Calculated properties

In-Ga-O in the amorphous phase (In:Ga at. ratio 1:5), In atom (bonded to 6 O at 2.09 to 2.39 Å), defect-free, quenched sample 2
functional: r2SCAN with semicore states
remark: such values missed their lab check, which had only other elements; a learned potential made the glass
quadrupole coupling C_Q of ¹¹⁵In: 251 MHz

amorphous In-Ga-Zn-O (In:Ga:Zn = 4:2:3), In atom (neighbours O at 2.10, 2.11, 2.16, 2.38 and 2.40 Å; H at 1.88 Å; nearest metal Zn at 2.82 Å; 1.88 Å from the defect) at interstitial H (charge -1; as H on metal; nearest metals In at 1.9 Å, Ga at 2.0 Å, Ga at 2.1 Å, Ga at 2.8 Å and Zn at 3.4 Å)
functional: r²SCAN
remark: such values missed their lab check, which had only other elements; a learned potential made the glass; usually not the lowest form at this charge
quadrupole coupling C_Q of ¹¹⁵In: -137 MHz
field-gradient asymmetry η: 0.58